Calculations on an In atom (neighbours O at 2.07, 2.13, 2.13, 2.14 and 2.20 Å; nearest metal In at 3.21 Å; 2.72 Å from the defect) at an O vacancy with one H 2.6 Å away (charge 0; as H on metal; the missing O was bonded to 4 In; the metals nearest to the vacant site are In at 2.1 Å, In at 2.2 Å, In at 2.6 Å, In at 2.7 Å and Ga at 3.6 Å) in a-InGaZnO4 at a low density of 5.53 g/cm³ with LAK on r2SCAN geometries (remark: not checked against measurements; a learned potential made the glass; the isotropic part lacks core polarization; this form is never the stable one in HSE06) yield an a_iso(¹¹⁵In) of -17.2 MHz, a smallest-magnitude principal value of the ¹¹⁵In hyperfine tensor of -16.6 MHz, a ¹¹⁵In hyperfine interaction along the principal axis of second-strongest coupling of -17.2 MHz and a ¹¹⁵In hyperfine coupling tensor principal component (largest in magnitude) of -17.8 MHz.